Calculated properties

We ran r2SCAN on FeCuZn (I4mm) and found that its reflectivity at 450 nm is 48 %, its reflectivity at 550 nm is 50 %, its reflectivity at 633 nm is 63 % and its reflectivity at 650 nm is 65 %.
We ran r2SCAN on La3Ni7Au2 (R-3m, no. 166) and found that its reflectivity at 450 nm is 53 %, its reflectivity at 550 nm is 54 %, its reflectivity at 633 nm is 58 % and its reflectivity at 650 nm is 58 %.
We ran r2SCAN on Mg3Au (P6_3/mmc, no. 194) and found that its reflectivity at 450 nm is 70 %, its reflectivity at 550 nm is 65 %, its reflectivity at 633 nm is 67 % and its reflectivity at 650 nm is 68 %.
We ran r2SCAN on Pt3Bi2Se2 (I2_13, no. 199) and found that its reflectivity at 450 nm is 46 %, its reflectivity at 550 nm is 51 %, its reflectivity at 633 nm is 49 % and its reflectivity at 650 nm is 49 %.
When CdPaI2F6 (Cmmm, no. 65) is calculated with r2SCAN+rVV10, the reflectivity at 450 nm is 33 %, the reflectivity at 550 nm is 36 %, the reflectivity at 633 nm is 37 % and the reflectivity at 650 nm is 37 %.
We ran r2SCAN on LaPdCuGa (R3m, no. 160) and found that its reflectivity at 450 nm is 44 %, its reflectivity at 550 nm is 47 %, its reflectivity at 633 nm is 58 % and its reflectivity at 650 nm is 60 %.
We ran r2SCAN on La2Ni3AgAs4 (P-4m2, no. 115) and found that its reflectivity at 450 nm is 42 %, its reflectivity at 550 nm is 47 %, its reflectivity at 633 nm is 45 % and its reflectivity at 650 nm is 45 %.
When Y6SbAs3Se2 (C2/m, no. 12) is calculated with r2SCAN+rVV10, the reflectivity at 450 nm is 33 %, the reflectivity at 550 nm is 27 %, the reflectivity at 633 nm is 25 % and the reflectivity at 650 nm is 25 %.
We ran r2SCAN on Li3WRh4 (I4/mmm) and found that its reflectivity at 450 nm is 59 %, its reflectivity at 550 nm is 62 %, its reflectivity at 633 nm is 64 % and its reflectivity at 650 nm is 64 %.
When Ba2AuGaN (P21/m) is calculated with r2SCAN+rVV10, the reflectivity at 450 nm is 32 %, the reflectivity at 550 nm is 27 %, the reflectivity at 633 nm is 32 % and the reflectivity at 650 nm is 32 %.
We ran r2SCAN on Hf3Ag5 (P4/mmm, no. 123) and found that its reflectivity at 450 nm is 61 %, its reflectivity at 550 nm is 70 %, its reflectivity at 633 nm is 63 % and its reflectivity at 650 nm is 63 %.
We ran r2SCAN on Mg5PtAu2 (Pbam) and found that its reflectivity at 450 nm is 72 %, its reflectivity at 550 nm is 80 %, its reflectivity at 633 nm is 81 % and its reflectivity at 650 nm is 81 %.
We ran r2SCAN on MgZr3Tc2 (P4/mmm, no. 123) and found that its reflectivity at 450 nm is 54 %, its reflectivity at 550 nm is 51 %, its reflectivity at 633 nm is 54 % and its reflectivity at 650 nm is 53 %.
We ran r2SCAN on ordered Ti2In0.5Ga0.5N (P-6m2, no. 187) and found that its reflectivity at 450 nm is 51 %, its reflectivity at 550 nm is 55 %, its reflectivity at 633 nm is 53 % and its reflectivity at 650 nm is 53 %.
We ran r2SCAN+rVV10 on Y3In3TiS8 (R-3m, no. 166) and found that its reflectivity at 450 nm is 29 %, its reflectivity at 550 nm is 24 %, its reflectivity at 633 nm is 24 % and its reflectivity at 650 nm is 25 %.
When RhPdP (Pnma, no. 62) is calculated with r2SCAN, the reflectivity at 450 nm is 48 %, the reflectivity at 550 nm is 46 %, the reflectivity at 633 nm is 52 % and the reflectivity at 650 nm is 52 %.
When Sc2RhAu (P4/mmm, no. 123) is calculated with r2SCAN, the reflectivity at 450 nm is 28 %, the reflectivity at 550 nm is 37 %, the reflectivity at 633 nm is 53 % and the reflectivity at 650 nm is 55 %.
We ran r2SCAN on NbW4Cr (P4/mmm) and found that its reflectivity at 450 nm is 57 %, its reflectivity at 550 nm is 58 %, its reflectivity at 633 nm is 58 % and its reflectivity at 650 nm is 58 %.
We ran r2SCAN on Sr2Ag4Zn5 (Fmmm, no. 69) and found that its reflectivity at 450 nm is 62 %, its reflectivity at 550 nm is 66 %, its reflectivity at 633 nm is 66 % and its reflectivity at 650 nm is 67 %.
When ZrFeAl (Imma, no. 74) is calculated with r2SCAN, the reflectivity at 450 nm is 50 %, the reflectivity at 550 nm is 54 %, the reflectivity at 633 nm is 56 % and the reflectivity at 650 nm is 56 %.
When Ca2Pt6P (C2/m) is calculated with r2SCAN, the reflectivity at 450 nm is 50 %, the reflectivity at 550 nm is 56 %, the reflectivity at 633 nm is 62 % and the reflectivity at 650 nm is 63 %.
We ran r2SCAN+rVV10 on In3Te2Se2 (C2/m, no. 12) and found that its reflectivity at 450 nm is 42 %, its reflectivity at 550 nm is 32 %, its reflectivity at 633 nm is 33 % and its reflectivity at 650 nm is 33 %.
When SrCu2Bi2 (P21/m) is calculated with r2SCAN+rVV10, the reflectivity at 450 nm is 48 %, the reflectivity at 550 nm is 45 %, the reflectivity at 633 nm is 44 % and the reflectivity at 650 nm is 43 %.
We ran r2SCAN+rVV10 on 1T-palladium disulfide and found that its reflectivity at 450 nm is 63 %, its reflectivity at 550 nm is 58 %, its reflectivity at 633 nm is 56 % and its reflectivity at 650 nm is 55 %.